First-principles data

At the MS0 level, ZnScZr₂ (P4mm) shows an energy of formation of -0.18 eV/atom. According to HSE, ThN (Fm3̄m) (keeping the ScN lattice) has a density of states within about 0.2 eV of the Fermi level of 0.317 states/eV per atom and a mean Fermi velocity of 12.00 10⁵ m/s. At the PET-MAD-S 1.6 (machine-learned potential) level, Sc₂PdCuAl₄ (Amm2) shows a shear modulus (Hill average) of 60.01 GPa, a Young's modulus (Hill average) of 148.8 GPa, a Poisson's ratio (Hill average) of 0.240, a longitudinal speed of sound in a polycrystal of 6.205 km/s, a transverse speed of sound in a polycrystal of 3.631 km/s and an elastic Debye temperature of 468.3 K. At the HSE level, SnSi₈C (R3m) shows a volume of 19.4 Å³/atom. According to HSE, ZrNbAs (I4/mmm) ((001) in-plane biaxial strain of +1.6%) has a calculated band gap of 0.00 eV. According to HSE, MgCd₂S₃ (I4̄m2) (under uniaxial strain of +0.5% in the [001] direction) has a calculated band gap of 2.76 eV. According to PET-MAD-S 1.6 (machine-learned potential), Ti3Ru4Ir (R-3m) has a volume of 14.3 Å³/atom. At the r²SCAN level, NaAgF₂ (P2₁/m) (under uniaxial strain of +1% in the [100] direction) shows a lowest optical phonon at the zone centre (negative if imaginary) of 66.73 cm⁻¹, a mean electronic relative permittivity of 2.845 and a long-wavelength refractive index (mean over directions) of 1.687.